Calculated properties

bare Co(0001), reaction EtOH → C2H5O* + H* (by C-H scission; EtOH = ethanol), 0.84 nm² cell; r2SCAN+rVV10 (remark: this method missed its lab check on barriers); activation barrier (from the adsorbed state) 0.91 eV; transition-state energy (relative to the separated reactants) 0.14 eV
amorphous Al2O3 with 7.2 OH per nm², reaction CoCp(CO)2 → Co(CO)2* + C5H5* (CoCp(CO)2 = dicarbonyl(cyclopentadienyl)cobalt), 1.11 nm² cell; r2SCAN+rVV10 (remark: one patch of a glass that a learned potential made; other bonds change too; the saddle covers only part of the step; the slab has a lower form); Bader charge of the reacting Al atom at the transition state 2.56 e; Bader charge of the reacting O atom at the transition state -1.33 e; Bader charge of the reacting Co atom at the transition state 0.88 e
Si(100)-(2×1), with one Cl on each dimer atom, reaction SiH4 → SiH3* + H* (opening one of the surface's Si-Si bonds), 1.18 nm² cell; r2SCAN+rVV10 (remark: not checked against measurements); reaction energy (from the separated reactants to the adsorbed products) 0.54 eV
the reaction Cu(Me-amd)* + H* → Cu* + HMe-amd* on Al-terminated θ-CuAl2(001), HMe-amd: N,N'-dimethylacetamidine, Me-amd: N,N'-dimethylacetamidinate; optB88-vdW//rev-vdW-DF2 (remark: the same calculation in rev-vdW-DF2 missed its lab check; the surface itself rearranges; only an estimate, as no saddle converged); activation barrier from the separately adsorbed reactants 1.20 eV
antiparallel bilayer of WS2 on MoS2 midway between AbA BaB and AbA CbC stacking, sites lettered from the bottom, anions in capitals, strained to a common lattice, in an applied vertical field D/ε0, positive upward, atoms held fixed; DFT-LDA (remark: not checked against measurements); energy relative to AbA BaB stacking at 2 V/nm 27.50 meV per unit cell
amorphous multicomponent oxide with In, Ga and Zn cations in a mole ratio of 2:1:3, Ga atom (bonded to 4 O; 2.01 Å from the defect) at an O vacancy (charge 0; the missing O was bonded to 1 In, 1 Ga and 2 Zn; nearest metals Zn at 1.7 Å, In at 1.7 Å, Ga at 2.0 Å, Zn at 2.4 Å and Zn at 3.5 Å); r2SCAN meta-GGA (remark: such values missed their lab check; a learned potential made the glass; it may ionize in a larger cell; includes a lasting rearrangement of the glass); quadrupole coupling C_Q of ⁷¹Ga 18.4 MHz; field-gradient asymmetry η 0.32
chlorinated m-HfO2(-111) with 9.2 Cl/nm², reaction Hf* + 4 Cl* + C2H6(g) → Hf vacancy + HfCl3(C2H5)(g) + HCl(g) at a top Hf atom (originally bonded to 4 O and 3 Cl), 1.31 nm² cell; ωB97M-V//r2SCAN+rVV10 (remark: r2SCAN+rVV10 missed its lab check on which materials etch; includes the strain of a crowded layer; may include a rearrangement of the surface); overall reaction energy per atom removed 3.86 eV
Rh(cod)Cp adsorbed on Rh(211), cod: 1,5-cyclooctadiene; detailed balance with unit sticking on r2SCAN+rVV10//rev-vdW-DF2 (remark: the same calculation in rev-vdW-DF2 missed its lab check on binding energies; the slab's lower magnetic state isn't used); log10 of the desorption rate constant in s⁻¹ (200 °C) -21.9; log10 of the desorption rate constant in s⁻¹ (300 °C) -14.8; log10 of the desorption rate constant in s⁻¹ (400 °C) -9.8
reaction Ru(cymene)* → Ru(cyclo[C(C(CH3)2)CHCHC(CH3)CHCH])* + H* on Ru(0001), cymene: p-cymene; harmonic transition-state theory on optB88-vdW//rev-vdW-DF2 (remark: the same calculation in rev-vdW-DF2 missed its lab check on barriers); log10 of the forward rate constant in s⁻¹ (200 °C) 4.0; log10 of the forward rate constant in s⁻¹ (300 °C) 5.6; log10 of the forward rate constant in s⁻¹ (400 °C) 6.8; log10 of the backward rate constant in s⁻¹ (300 °C, per site at unit coverages) 2.9
Gd-doped rocksalt Ga0.75Sc0.25N with 8.33% of the cation sites substituted, stress-free, one quasi-random Ga32Sc12Gd4N48 cell; HSE06 on r2SCAN+rVV10 geometries (remark: the same calculation in r2SCAN+rVV10 missed its lab check); energy relative to the wurtzite phase 474.6 meV per formula unit
amorphous ternary oxide containing indium and gallium in a mole ratio of 1 to 1, O atom (bonded to 2 In and 1 Ga; 3.68 Å from the defect) at an O vacancy holding two H (charge +2; as one H on metal and a hydroxyl; the missing O was bonded to 1 In and 2 Ga; nearest metals In at 2.0 Å, Ga at 2.2 Å, Ga at 2.2 Å, Ga at 3.2 Å and In at 3.3 Å); HSE06 on r2SCAN geometries (remark: such values missed their lab check; a learned potential made the glass; the structure isn't a minimum in HSE06); quadrupole coupling C_Q of ¹⁷O 5.17 MHz
gaseous NiOCl, name: chlorooxonickel; ωB97X-D3(BJ); zero-point energy 0.066 eV
polar orthorhombic (Pca21) Hf0.5Zr0.5O2 with Y on 6.25% of the cation sites and Ta on 6.25% of the cation sites, (001) film at +2% biaxial strain, one quasi-random Hf14Zr14Y2Ta2O64 cell, single domain, axis 1 the long one and 3 along the polarization as counted from fluorite; r2SCAN meta-GGA (remark: not checked against measurements); elastic constant C44 81 GPa; elastic constant C55 52 GPa; elastic constant C66 93 GPa
gaseous AlEtCl2, name: dichloro(ethyl)aluminium; ωB97M-V//ωB97X-D3(BJ); Al 3p share of the extra electron's orbital in the relaxed anion 42 %; Al 3s share of the extra electron's orbital in the relaxed anion 27 %; Cl 3p share of the extra electron's orbital in the relaxed anion 12 %; C 2p share of the extra electron's orbital in the relaxed anion 7 %; share of the extra electron's orbital in the relaxed anion that lies outside the free atoms' occupied shells 9 %; root-mean-square radius of the extra electron's orbital in the relaxed anion 2.1 Å
the reaction WCp2* + O* → W(cyclo[CCHCHCHCH])(Cp)* + OH* on W(110); r2SCAN+rVV10//rev-vdW-DF2 (remark: this method puts whole depositions too far uphill); reaction energy (each species adsorbed separately) 0.61 eV
low-density amorphous structure of InGaZnO4 at 5.24 grams per cubic centimetre, O atom (bonded to 3 In and 1 Zn; 2.97 Å from the defect) at an O vacancy holding one H (charge -1; as H on metal; the missing O was bonded to 1 In, 1 Ga and 1 Zn; nearest metals In at 1.5 Å, Ga at 1.7 Å, Zn at 1.9 Å, Zn at 3.4 Å and Zn at 3.4 Å); r2SCAN meta-GGA (remark: such values missed their lab check; a learned potential made the glass; metals trap two of the electrons, and in HSE06 such forms are almost never as stable as charge +1); quadrupole coupling C_Q of ¹⁷O 2.44 MHz; field-gradient asymmetry η 0.62
oxidation by aqueous H2SO5 of the Si–Si bond in silicon modeled as a Si(SiH3)(OH)2–SiH3 cluster, 3 further explicit waters, etchant at 1 mol/L, its parts already together, one-step oxidation; B3LYP-D4/C-PCM (remark: this method missed its lab check; B3LYP-D4 and ωB97M-V disagree, so the saddle may be misplaced); Gibbs energy rise at 25 °C (between the two points that set ωB97M-V's barrier) 88.6 kJ/mol
wurtzite BeO [P63mc], interstitial Si; DD-RSH-CAM (remark: a lower state may be missing; the host's gap may be too wide; this method missed its lab check); transition level above valence band (+4/+2) 5.36 eV; transition level below conduction band (+4/+2) 6.32 eV; transition level above valence band (+2/0) 7.63 eV; transition level below conduction band (+2/0) 4.04 eV; transition level above valence band (0/-1) 7.99 eV; transition level below conduction band (0/-1) 3.68 eV
gas-phase dissociative electron attachment e⁻ + GaH2(NHMe) → GaH(NHMe)⁻ + H; CCSD(T)//ωB97X-D3(BJ) (remark: not checked against measurements); thermochemical threshold energy at 0 K 2.24 eV
gaseous C2HCl3, name: trichloroethylene; r2SCAN-D4//ωB97X-D3(BJ) (remark: this method's mean absolute error is over its lab check's limit); vertical ionization energy 9.24 eV; adiabatic electron affinity 0.71 eV
amorphous Ta2O5 with 4.7 OH per nm², reaction [C4H9O3P]H* + Ru(EtCp)2 → [C4H9O3P]Ru(EtCp)* + EtCpH (Ru(EtCp)2 = bis(ethylcyclopentadienyl)ruthenium) at a full inhibitor layer of butylphosphonic acid (bound by BuPO3H2 + OH* → PC4H10O3* + H2O; 4.7 per nm²), less one molecule per cell,, 1.27 nm² cell, gas at 10 Pa; transition-state theory on HSE06-D3(BJ)//r2SCAN+rVV10 (remark: not checked against measurements; one patch of a glass that a learned potential made; the reference layer relaxed to a lower form; the separated products may be too high; the slab has a lower form; with estimated vibrations); Arrhenius activation energy of desorption of the gaseous product (250 °C) 1.14 eV; log10 of the rate constant of desorption of the gaseous product in s⁻¹ (250 °C) 8.7
bare NiAl(110) slab, reaction HfCl4 → HfCl3* + Cl*, 0.92 nm² cell; rev-vdW-DF2//r2SCAN+rVV10 (remark: r2SCAN+rVV10 missed its lab check on barriers); activation barrier (from the adsorbed state) 0.44 eV; transition-state energy (relative to the separated reactants) -0.94 eV
AlMe2Cl adsorbed on Si0.5Ge0.5(100)-(2×1), with one Cl on each dimer atom, coverage 0.82 per nm², intact; rev-vdW-DF2//r2SCAN+rVV10 (remark: not checked against measurements; one random arrangement of the alloy; at best metastable, as a reacted form is lower in r2SCAN+rVV10); adsorption energy (against half a free [AlMe2Cl]2 molecule) 0.17 eV
6-cation-layer free-standing (10-10) slab of hexagonal wurtzite ZnO (P63mc), 2×1 cell, with 2 × (O replaced by 2 F) on each face per 34 Å² cell; r2SCAN+rVV10 (remark: not checked against measurements); mean bond length of O bound to 4 cations (at the surface) 2.00 Å; mean Bader charge of O bound to 4 cations (at the surface) -1.25 e
H2SO4-assisted hydrolysis of the Si–O bond in the SiO2 cluster model Si(OSiH3)F2-OSiH3 in aqueous solution, 3 further explicit waters, etchant at 1 mol/L, its parts already together, associative path; LC-ωPBE-D3(BJ)/SMD//B3LYP-D4 (remark: this method missed its lab check); Gibbs energy barrier at 25 °C (largest rise from the reactants or any minimum reached first) 63.0 kJ/mol; log10 of the Eyring rate per bond in s⁻¹ (25 °C, 1 mol/L of preassociated etchant) 1.8
AlN in the NaCl (B1) structure containing 4.17% beryllium and 4.17% hafnium on the metal sites, stress-free, one quasi-random Al44Be2Hf2N48 cell; DFT-LDA (remark: the same calculation in HSE06 missed its lab check); calculated band gap (counting any defect levels) 2.96 eV
α-cristobalite SiO2(101) with 4.9 single silanols per nm², band of the antisymmetric In-C stretch of CH3 bonded to In (one mode per cell) at the reacting site after the step O-H* + InMe3 → O-InMe2* + CH4, 1.6 nm² cell; DFT (PBEsol) (remark: the product may have lower forms); mean length of the stretching bonds 2.128 Å
amorphous multicomponent oxide with In, Ga and Zn cations in a mole ratio of 1:3:2, Zn atom (bonded to 5 O; 2.28 Å from the defect) at an O vacancy holding one H (charge -1; as H on metal; the missing O was bonded to 2 In, 1 Ga and 1 Zn; nearest metals In at 2.0 Å, In at 2.2 Å, Ga at 2.2 Å, Zn at 2.3 Å and Ga at 3.5 Å); HSE06 on r2SCAN geometries (remark: such values missed their lab check; a learned potential made the glass; metals trap two of the electrons, and in HSE06 such forms are almost never as stable as charge +1; the sign means little, as η is near 1); quadrupole coupling C_Q of ⁶⁷Zn -8.5 MHz
OH- and H-covered (10-10) face of GaN (one OH on each topmost gallium, one H on each topmost nitrogen), etch step *NH + HF(g) → F (on 1 H) + *NH-H (HF splitting its H-F bond), 0.99 nm² cell; HSE06-D3(BJ)//r2SCAN+rVV10 (remark: the path only exchanges a proton, and ends with the molecule whole); calculated gap of the thin slab with its surface states (at the transition state) 3.55 eV
antiferrodistortive SrTiO3, point defect Cu(Ti), charge -1, spin 1, about C1 symmetry, nucleus: Cu with 6 O at 1.97 to 2.00 Å, part of the defect and with the most spin; PBEsol on HSE06 geometries (remark: not checked against measurements; some of the distortion may be the host's own); quadrupole coupling eQVzz/h of ⁶³Cu 1.75 MHz
single Ir adatom on Ir(111) with a 3:1 Ir:Pd mixed surface layer; transition-state theory on r2SCAN+rVV10 (remark: not checked against measurements; the added element's arrangement is assumed; the prefactor is assumed, and may be tenfold off); rate per path of exchange with a surface atom (25 °C) 5.1e-13 s⁻¹; rate per path of exchange with a surface atom (100 °C) 4.9e-08 s⁻¹; rate per path of exchange with a surface atom (250 °C) 0.023 s⁻¹; rate per path of exchange with a surface atom (400 °C) 33 s⁻¹
ZB GaAs, point defect Se(As), charge +1, no free-carrier scattering, 1e20 defects/cm³; PBEsol (partly with r2SCAN force constants) + T-matrix and Boltzmann transport (remark: the same calculation in r2SCAN missed its lab check on dopants that give free carriers; the defect's scattering is probably a little low); lattice thermal conductivity at 200 K 51.3 W/(m K); lattice thermal conductivity at 400 K 23.8 W/(m K); lattice thermal conductivity at 600 K 15.0 W/(m K)